monoclinic zirconium oxide (P21/c), Mo(Zr) defect, charge +1, spin 1/2, about C1 symmetry, nucleus: Zr with 7 O at 2.03 to 2.28 Å, 3.32 Å from the atom with the most spin; r2SCAN on HSE06 geometries (remark: hardly checked against measurements for such a metal; the isotropic part is numerically unsure by about 3 MHz; the isotropic part lacks core polarization; in a test radical the isotropic part was over 25% off the all-electron value); isotropic component of the ⁹¹Zr hyperfine tensor -4.63 MHz
ordered Hf0.5Zr0.5O2 (Pc), Al(Hf)-W(Hf) pair, polar orthorhombic phase, Hf and Zr in alternate (001) planes, charge 0, spin 1/2, about C1 symmetry, nucleus: Zr with 7 O at 2.06 to 2.27 Å, 3.39 Å from the atom with the most spin; HSE06 hybrid DFT (remark: hardly checked against measurements for such a metal; the isotropic part is numerically unsure by about 3 MHz; the isotropic part lacks core polarization); isotropic component of the ⁹¹Zr hyperfine tensor -8.12 MHz